First-principles data

We ran HSE06 on Sr4GeP4 (No. 218) and found that its calculated energy band gap is 1.76 eV.

When CsAlTh2Ti2O10 (No. 14) is calculated with HSE06, the calculated energy band gap is 4.80 eV.